When O in 3 µm of silicon, doped to 4e14 cm⁻³ is calculated with VASP (PBE, full mesh), the E − E_VBM of the first defect level is 0.900 eV, the depth of the last level below the conduction band edge is 0.254 eV and the dark current density (log10) is -19.5 A/cm².
When the Te–Al complex in a silicon layer with a thickness of 4 µm and a doping concentration of 1×10^15 cm^-3 is calculated with VASP (PBE, full mesh), the E − E_VBM of the first defect level is 0.866 eV, the depth of the last level below the conduction band edge is 0.288 eV and the dark current density (log10) is -19.9 A/cm².
When the Se–Al complex in a silicon layer with a thickness of 3 µm and a doping concentration of 1.5×10^15 cm^-3 is calculated with VASP (PBE, full mesh), the E − E_VBM of the first defect level is 0.767 eV, the depth of the last level below the conduction band edge is 0.387 eV and the dark current density (log10) is -17.9 A/cm².
We ran VASP (PBE, full mesh) on the O–Ge complex in a silicon layer with a thickness of 4 µm and a doping concentration of 1×10^15 cm^-3 and found that its E − E_VBM of the first defect level is 0.884 eV, its depth of the last level below the conduction band edge is 0.270 eV and its dark current density (log10) is -18.9 A/cm².